DFT results

Calculations on Re3 cluster adsorbed on clean AlN(10-10) (minimum-energy configuration found, non-reacted with the surface) with PBEsol (remark: the same calculation in r2SCAN+rVV10 missed its lab check; a cluster changed between flat and heaped in this method) yield an energy released per atom when isolated adatoms aggregate into the cluster (positive if exothermic) of 2.06 eV, an E<sub>detach</sub> (one atom to an isolated adatom) of 2.68 eV, a formation energy per metal atom (reference: bulk metal) of 3.32 eV and a mean adsorption energy per atom relative to free atoms (positive = exothermic) of 5.46 eV.
With optB88-vdW//rev-vdW-DF2, we obtain for cleavage of NbCl<sub>5</sub>* into NbCl<sub>4</sub>* + Cl* on a NbSi<sub>2</sub>(10-12) slab terminated by Si and pre-covered by 6.5 CH<sub>3</sub> per nm² (in-plane cell area 1.53 nm²) (remark: the same calculation in rev-vdW-DF2 missed its lab check on clean surfaces' barriers; the surface itself rearranges; the layer rearranges into a higher form than its reference, and a lower one may exist; may include a further rebuilding of the surface; getting through the layer probably has a higher barrier; it binds differently on the clean surface) a change in apparent activation energy relative to the clean surface, both measured from the gas phase of 2.28 eV.